Simulation summary

compound; symmetry; case; functional; reflectance at 250 nm [%]; plasmonic FOM (−Re ε/Im ε) at 250 nm; lightness index L*; a* value; b* component in CIE L*a*b* color space; CIE 1976 a,b chroma
Cu2HgSnTe4; I-42m; wavelength: 250, thickness: 10; DFT-PBEsol; 40; 0.075; 67; 2; -5; 5